Compound, Symmetry, System, Theory, Surface energy per unit area [J/m2]
Sr₂ZnAsN (001), "P2₁/m, #11", "top layer Sr, then As", DFT (r2SCAN), 0.67
NdRhSi2, Cmcm, "(001) surface, ending in NdRhSi2 over NdRhSi2", DFT (r2SCAN), 1.35
ordered GeTe₀.₅Se₀.₅ (110), "Pmc2₁, #26", "top layer Ge₂TeSe, then Ge₂TeSe", r²SCAN+rVV10, 0.30
LaIn2, Imma, "(101) surface, ending in 2 In over La", DFT (r2SCAN), 0.98